HSE06 gives CsTaB2O6 (space group Pmn21) a calculated Eg of 4.97 eV.